Computed values

With HSE06 hybrid DFT, we obtain for Y on Al's site next to Zr on Al's site in wurtzite AlN (P63mc) (in its lowest form at each charge) (remark: its two charges lie on unlike sites or axes; not checked against measurements) a defect level E(0/-1) − E<sub>v</sub>, hydrostatic strain with ΔV/V₀ = -1.5% of 4.947 eV, a defect level E(0/-1) − E<sub>v</sub>, hydrostatic strain with ΔV/V₀ = +1.5% of 4.901 eV, an ε(0/-1) − E<sub>VBM</sub> at -2% biaxial (001) strain of 5.229 eV, an ε(0/-1) − E<sub>VBM</sub> at +2% biaxial (001) strain of 4.645 eV, an ε(0/-1) − E<sub>VBM</sub> for the lowest-energy orientation under [100] uniaxial stress at -1% strain of 4.984 eV and an ε(0/-1) − E<sub>VBM</sub> for the lowest-energy orientation under [100] uniaxial stress at +1% strain of 4.881 eV.

Calculations on the point defect Ga<sub>Mg</sub> in magnesium cadmium telluride Mg<sub>3</sub>CdTe<sub>4</sub> (P-43m, #215) (alloy with an ordered atomic arrangement) with r²SCAN+rVV10 yield a no. of unpaired e⁻ (charge +1) of 0.0, a no. of unpaired e⁻ (charge 0) of 1 and a no. of unpaired e⁻ (charge -1) of 0.0.

Calculations on an O atom (neighbours In at 2.11 Å (which has 6 O), In at 2.12 Å (6 O), In at 2.14 Å (6 O), In at 2.34 Å (6 O)) in amorphous indium-gallium oxide (3:1 In:Ga) (pristine structure from quench run 3, 1 eV line broadening, absolute energy scale set by the measured peak of ZnO) with LAK with a full core hole on r²SCAN geometries (remark: such values missed their lab check; a learned potential made the glass) yield an O K-edge absorption onset at a cross section of 0.25 Mb of 531.74 eV, an intensity-weighted mean energy of the O K-edge absorption (528–548 eV) of 538.39 eV, an E<sub>peak</sub> (O K-edge XAS, peak 1 of 2) of 533.5 eV and an O K-edge NEXAFS peak energy (2nd peak out of 2) of 540.0 eV.

Calculations on the point defect N<sub>O</sub> in anatase titanium dioxide (I4<sub>1</sub>/amd, #141) (total magnetization (μB): 0 for q = +7, 1 for q = +6) with HISS (remark: it has rearranged away from the named sites; the same atoms are lower as another defect; one charge is never the lowest (negative U); an unsure charge correction; such values missed their lab check) yield a Franck–Condon energy E<sub>FC</sub> in final charge state +7, from the ground-state geometry of initial charge state +6 of 2.14 eV, a Huang–Rhys factor in charge state +7, starting from the geometry of charge state +6 of 70, a 1D effective phonon energy ħΩ, charge +7, +7/+6 CCD of 28 meV, a Franck–Condon energy E<sub>FC</sub> in final charge state +6, from the ground-state geometry of initial charge state +7 of 1.78 eV, a Huang–Rhys factor in charge state +6, starting from the geometry of charge state +7 of 45 and a 1D effective phonon energy ħΩ, charge +6, +7/+6 CCD of 36 meV.

Calculations on an additional iridium atom in the amorphous TiO<sub>2</sub> matrix (net charge +1, Fermi energy at midgap, cell average over ground-state sites) with DD-PBE0 on r²SCAN geometries (remark: not checked against measurements; a learned potential made the glass) yield a solution energy referenced to the isolated Ir atom of -5.32 eV.

With HSE06 on r²SCAN+rVV10 geometries, we obtain for Y on the Zn site at the 180° domain boundary on the (21-30) plane in wurtzite ZnO (IDB* structure, kink-kink separation 2.5 cells, kink-mediated wall motion using the existing kinks, defect charge state q = +1, areal density 1/(89 Å²) on the wall) (remark: not checked against measurements; uncorrected for its images' field, which can attract the wall) a trapping energy of the defect at the domain wall, positive if attractive of 0.112 eV and an absolute value of the defect energy difference between the two domains of 0.001 eV.

With PBE0-D3(BJ)/SMD//B3LYP-D4, we obtain for the oxidation of Si(OSiH<sub>3</sub>)(OH)<sub>2</sub>-CH<sub>3</sub> (a cluster model of low-k organosilicate glass, OSG) at the Si-C bond by H<sub>2</sub>O<sub>2</sub> in the presence of F⁻ in water (multi-step oxidation pathway, 3 extra explicit waters, 1 mol L⁻¹ pre-associated etchant) (remark: this method missed its lab check; the change with temperature is unreliable) a log10(k<sub>Eyring</sub>/s⁻¹) per bond at 80 °C with 1 mol/L pre-associated etchant of -9.6.

Calculations on a Zn atom (bonded to 5 O; to 4 O without the defect; 2.45 Å from the defect) at interstitial H (charge -1; as a hydroxyl; nearest metals Zn at 2.5 Å, Ga at 2.5 Å, Zn at 2.5 Å, Ga at 2.7 Å and Zn at 3.0 Å) in amorphous In-Ga-Zn-O (In:Ga:Zn = 1:3:6) with r2SCAN meta-GGA (remark: not checked against measurements; a learned potential made the glass; metals trap two of the electrons, and in HSE06 such forms are almost never as stable as charge +1; includes a lasting rearrangement of the glass; without the cell's charged background, about 0.2 eV higher per unit of positive charge; with the core hole its sign may differ) yield a Zn 1s binding energy shift in the initial-state approximation, relative to the Zn mean in the pristine film of -0.21 eV and an initial-state Zn 1s core-level binding energy shift relative to the same atom in the defect-free structure of 0.08 eV.